Within transition-state theory on optB88-vdW//r2SCAN+rVV10, the reaction O-[C3H9Si]* + Ru(EtCp)2 → O-Ru(EtCp)* + [C3H9Si]EtCp (Ru(EtCp)2 = bis(ethylcyclopentadienyl)ruthenium) at a full inhibitor layer of (diethylamino)trimethylsilane (bound by SiMe3(NEt2) + H* → SiC3H9* + C4H11N; 0.7 per nm²) on methylated a-SiO2 slab modeling SiOCH, bearing 2.8 Si-CH3 groups and 1.4 OH groups per nm² (1.45 nm² supercell, gas pressure 10 Pa) (remark: not checked against measurements; from a constrained structure, not a true saddle; one patch of a glass that a learned potential made; the final products' energy is unknown; the slab may have a lower form; with estimated vibrations) is found to have a lg(r_net / s⁻¹) per site, competing pathways excluded, T = 150 °C of -41.0, a lg(r_net / s⁻¹) per site, competing pathways excluded, T = 250 °C of -33.4 and a lg(r_net / s⁻¹) per site, competing pathways excluded, T = 350 °C of -28.2.